{"formula": "AgCuTeBr₆", "sg": "R3", "xc": "r2SCAN+D4", "density of states effective mass of holes mdh [m_0]": 8.09, "VB1–VB2 splitting at the VBM [eV]": 0.00, "minimum VB1–VB2 splitting over states near the VBM [eV]": 0.00, "hole effective mass averaged in the layer plane [m_0]": 2.10}
{"formula": "InSn₂ICl₄", "sg": "I4/mcm", "xc": "r2SCAN", "density of states effective mass of holes mdh [m_0]": 1.02, "VB1–VB2 splitting at the VBM [eV]": 0.26, "minimum VB1–VB2 splitting over states near the VBM [eV]": 0.13, "heavier-to-lighter carrier mean effective mass ratio": 2.06, "average effective mass of the heavier carrier [m_0]": 0.61}
{"formula": "InSCl", "sg": "R-3m", "xc": "r2SCAN", "density of states effective mass of holes mdh [m_0]": 3.80, "VB1–VB2 splitting at the VBM [eV]": 0.00, "minimum VB1–VB2 splitting over states near the VBM [eV]": 0.00}
{"formula": "Ag3RhNb2S6", "sg": "R-3m", "xc": "r2SCAN", "density of states effective mass of holes mdh [m_0]": 2.12, "VB1–VB2 splitting at the VBM [eV]": 0.00, "minimum VB1–VB2 splitting over states near the VBM [eV]": 0.00, "electron vs. hole anisotropy contrast": 11.9, "average effective mass of the heavier carrier [m_0]": 0.64}